reconstructed, initially unterminated m-HfO2(001) with 2 Cl substituting for each O (5.7 per nm²), recoil ejection of HfCl from the surface, kick away from the surface along its normal, on HfCl as a whole, 2 Hf-O and 3 Hf-Cl anchoring bonds, Hf 2.26 Å below the topmost atom, 1.06 nm² cell, 0 K; r2SCAN; mean length of its Hf-O bonds to the surface before the kick: 2.04 Å; mean length of its Hf-Cl bonds to the surface before the kick: 2.52 Å; initial Hf-Cl bond length within the group: 2.33 Å; net Bader (AIM) charge on the group in the pre-recoil state: 1.86 e; q(Hf) of the kicked atom (Bader partitioning, before recoil): 2.47 e; average Bader charge on the bonded Cl neighbours prior to recoil: -0.66 e